TM predicts that CrMoNi₈ (P4/m, no. 83) has a formation enthalpy of -0.02 eV/atom.
optB88-vdW predicts that BaSb₂O₄ (R3̄m, no. 166) has a min. optical phonon freq. at Γ (imag. as negative) of 62.33 cm-1.
LDA gives CaPbTi2O6 (Amm2) (remark: doubtful: it relaxed to a cell whose proportions differ from the given one's by over 8%) a formation enthalpy of -3.06 eV/atom.
PBEsol predicts that RuRh₃Sn₈ (P422, no. 89) has a V/N of 19.3 A^3/atom.